DFT results

reaction POCl₂(g) + e⁻ → POCl⁺(g) + Cl⁻(g) + e⁻ / ωB97M-V//ωB97X-D3(BJ) (remark: not checked against measurements) / thermochemical threshold at 0 K 9.01 eV
Ge-I, Siᵢ center, q = +2, defect density 1×10²⁰ cm⁻³, without phonon-carrier scattering / HSE06 (partly with r²SCAN force constants) + T-matrix and Boltzmann transport (remark: the same calculation in r2SCAN missed its lab check on dopants that give free carriers; from a small supercell, whose images affect the defect strongly) / mean defect-induced phonon scattering rate at 0.5 THz 0.0090 ns⁻¹ / mean defect-induced phonon scattering rate at 1 THz 0.18 ns⁻¹ / mean defect-induced phonon scattering rate at 1.5 THz 2.3 ns⁻¹ / mean defect-induced phonon scattering rate at 2 THz 66 ns⁻¹ / mean defect-induced phonon scattering rate at 3 THz 44 ns⁻¹ / mean defect-induced phonon scattering rate at 4 THz 150 ns⁻¹
amorphous Ta₂O₅ surface bearing 4.7 OH groups per nm², MoO2Cl2 adsorbed on a full inhibitor layer of butanethiol (bound by BuSH + OH* → C4H9S* + H2O; 3.1 per nm²), less one molecule per cell,, simulation cell cross-section 1.27 nm² / transition-state theory on HSE06-D3(BJ)//r²SCAN+rVV10 (remark: not checked against measurements; one patch of a glass that a learned potential made; the slab has a lower form; with estimated vibrations) / Arrhenius activation energy Ea,des for desorption of the intact molecule, T = 400 °C 1.13 eV / lg(k_des/s⁻¹), molecular desorption, T = 250 °C 6.7 / lg(k_des/s⁻¹), molecular desorption, T = 400 °C 9.1 / lg(k_des/s⁻¹), molecular desorption, T = 550 °C 10.6
rhombohedral MoS₂, Nᵢ center / r²SCAN+rVV10 with HSE06 band edges (remark: a lower state may be missing) / (0/-1) defect level above the top of the valence band 0.64 eV / (0/-1) defect level below the bottom of the conduction band 0.79 eV